1. La₃Rh₄Ga₂ [C2/m], neutral interstitial La, calculated in a cell of 27 atoms: HSE06 electronic DOS in a window of about ±0.4 eV centered on the Fermi energy 0.491 states/eV per atom
2. SrCa3Zn2 [P4mm], Al substituting for Zn (next to 4 Ca and 4 Sr), 1 in 8: PBEsol electronic DOS in a window of about ±0.4 eV centered on the Fermi energy 0.816 states/eV per atom